cubic WMo in Fd-3m; phonons alone in r²SCAN, at 300 K; electron MFP at room temperature from r²SCAN: 15.1 nm
Zr6N5 in C2/m; phonons alone in r²SCAN, at 300 K; electron MFP at room temperature from r²SCAN: 4.2 nm
monoclinic Sc2RuSi2 in C2/m; phonons alone in r²SCAN, at 300 K; electron MFP at room temperature from r²SCAN: 3.5 nm
rock-salt NbC in Fm-3m; phonons alone in r²SCAN, at 300 K; electron MFP at room temperature from r²SCAN: 3.2 nm